Calculated properties

La3Th2 (R-3m); r²SCAN+rVV10; magnetization M 0.00 Bohr magnetons per atom
ZrCd (P4mm); r2SCAN (remark: the magnetic order is undecided); magnetization M 0.00 Bohr magnetons per atom
ThSnSb (P4/nmm); r²SCAN+rVV10; magnetization M 0.00 Bohr magnetons per atom
Pt7Al (P4/mmm); r2SCAN; magnetization M 0.00 Bohr magnetons per atom
Be2(NO2)F5 (C2); optB86b-vdW; magnetization M 0.00 Bohr magnetons per atom
CaPdCd (Pnma); r2SCAN; magnetization M 0.00 Bohr magnetons per atom
KAu5 (P6/mmm); r2SCAN; magnetization M 0.00 Bohr magnetons per atom
Na3HgTl (R3m); r2SCAN; magnetization M 0.00 Bohr magnetons per atom
LaTeCl (P4/nmm); HSE06+D3; magnetization M 0.00 Bohr magnetons per atom
Cs2H(SH) (Amm2); r2SCAN; magnetization M 0.00 Bohr magnetons per atom
ScZr3Cd4 (I4/mmm); r2SCAN (remark: the magnetic order is undecided); magnetization M 0.00 Bohr magnetons per atom
AgBC4N4 (P-43m); r2SCAN; magnetization M 0.00 Bohr magnetons per atom